Simulation summary

Compound & Space group & Theory & Result \\
\hline
C$_{12}$H$_{10}$Cl$_{2}$N$_{2}$O$_{4}$Pd & P$\bar{1}$, No. 2 & r²SCAN+rVV10 & modulus of rigidity 9.7 GPa; Young's modulus E 24.8 GPa; Poisson ratio 0.28; ρ 2.14 g/cm^3; K 12.0 GPa; universal elastic anisotropy index 33 \\
CaLa$_{2}$HfAs$_{4}$ & P2/m, No. 10 & HSE & calculated E$_{g}$^SOC 0.00 eV \\
Na$_{3}$Sr(BO$_{3}$)$_{2}$ & P$\bar{3}$m1, No. 164 & r²SCAN & DOS(E$_{F}$) 0.34 per eV per atom \\
Tl2CeBiS4 & P2/m & r²SCAN+rVV10 & EFG tensor eigenvalue V$_{zz}$ for Bi 4.18 ×10²¹ V/m²; asymmetry parameter of the electric field gradient at Bi 0.48; absolute value of the nuclear quadrupole coupling constant of bismuth 42.7 MHz; frequency of the uppermost Bi NQR line 6.97 MHz \\
KFe2Al3Si2O10(OH)2 & P1 & r²SCAN+U & m$_{e}$* (DOS) 0.68 mₑ; N$_{c}$ at 300 K 1.4e+19 cm^-3; ΔE to next CB (same spin) 0.12 eV; density of states effective mass of holes 27 mₑ; effective DOS N$_{v}$ (T = 300 K) 3.4e+21 cm^-3; spacing between the uppermost valence band and the next one of like spin 0.04 eV \\
C$_{13}$H$_{9}$Cl$_{2}$NO$_{3}$S & P$\bar{1}$, No. 2 & r²SCAN+rVV10 & valence-band separation E$_{v1}$ − E$_{v2}$ 0.02 eV \\
PdCrO$_{4}$ & Cmcm, No. 63 & r²SCAN & spacing between the uppermost valence band and the next one of like spin 0.01 eV \\
ZrCoZnIn & F$\bar{4}$3m, No. 216 & r²SCAN & bare plasma frequency ω$_{pl}$ 1.93 eV; RMS Fermi velocity 3.05 ×10⁵ m/s; λ × ρ$_{0}$ 42.8 ×10⁻¹⁶ Ω m² \\